First-principles data

When in-plane In diffusion at the Rh(111)/TiN(111) coincidence interface (Ti-terminated TiN) (near-coincidence 16:13 cell, rotated through 13.9°, TiN layer under -0.4% and -0.4% in-plane strain) is calculated with RPBE (remark: the same calculation in r2SCAN missed its lab check; an idealized interface; metastable, as the host can rebuild around the defect), the energy of substitutional In paired with an Rh-site vacancy, relative to the lowest-energy In state there is 1.15 eV.